We ran r2SCAN on La2Pd4Pt2In (C2/m) and found that its formation energy is -0.86 eV per atom.
When W4IrRh3 (Fmm2) is calculated with r2SCAN, the formation energy is -0.18 eV per atom.
When Fe5Al3 (Cmmm) is calculated with PBEsol, the formation energy is -0.28 eV per atom.
We ran PBEsol on Ag6Co (R-3) and found that its formation energy is 0.20 eV per atom.
When BaAuZn2Ge (I4mm) is calculated with MACE-MPA-0 (machine-learned potential), the formation energy is -0.46 eV per atom.
We ran PET-MAD-S 1.6 (machine-learned potential) on KLaI4 (P4/mmm) and found that its formation energy is -1.86 eV per atom.
When PtC2O4 (P2_1/c) is calculated with r2SCAN (remark: doubtful: it includes the strain energy of another functional's geometry), the formation energy is -0.87 eV per atom.
When Mg3CdHf4Pt6 (Pm) is calculated with r2SCAN, the formation energy is -0.91 eV per atom.
When WHf3S4Se4 (R3m) is calculated with SevenNet-l3i5 (machine-learned potential), the formation energy is -1.14 eV per atom.
When HfSnSe2Te2 (C2/m) is calculated with MS0 (remark: doubtful: it includes the strain energy of another functional's geometry), the formation energy is -0.63 eV per atom.
We ran PET-OMat-S (machine-learned potential) on CrFe5In2 (I4/mmm) and found that its formation energy is 0.20 eV per atom.
When ZrV2Te4 (Cm) is calculated with PBEsol, the formation energy is -0.52 eV per atom.
We ran LDA on Au2GeS3 (Imm2) (remark: doubtful: it includes the strain energy of another functional's geometry) and found that its formation energy is -0.10 eV per atom.
When Nb3B4 (Immm) is calculated with PBEsol, the formation energy is -0.85 eV per atom.
When COSe (R3m) is calculated with WC (remark: doubtful: it includes the strain energy of another functional's geometry), the formation energy is -0.27 eV per atom.
We ran r2SCAN on La6InPb2 (P-62m) and found that its formation energy is -0.57 eV per atom.
When Zn2Hg2SSe2Te (Amm2) is calculated with MS2 (remark: doubtful: it includes the strain energy of another functional's geometry), the formation energy is -0.34 eV per atom.
When Ta3Cr3Ge2 (R32) is calculated with PET-OMat-S (machine-learned potential), the formation energy is -0.07 eV per atom.
When HfPdMn (I4mm) is calculated with LDA (remark: doubtful: it includes the strain energy of another functional's geometry), the formation energy is -0.19 eV per atom.
We ran r2SCAN on LaLuAl2O6 (P-3m1) and found that its formation energy is -3.45 eV per atom.
We ran MACE-MPA-0 (machine-learned potential) on BaGe5 (P6/mmm) and found that its formation energy is -0.16 eV per atom.
When Ta3Pt4 (I4/mmm) is calculated with PBEsol, the formation energy is -0.67 eV per atom.
When ZnHfO3 (R3c) is calculated with SevenNet-0 (machine-learned potential), the formation energy is -2.67 eV per atom.
When Ba4Pt2AuZn (P-6m2) is calculated with SevenNet-0 (machine-learned potential), the formation energy is -0.74 eV per atom.